Calculated properties

Within DFT-LDA, TaNbCl6Br2 (C2) (remark: doubtful: it includes the strain energy of another functional's geometry) is found to have a formation energy of -1.46 eV per atom.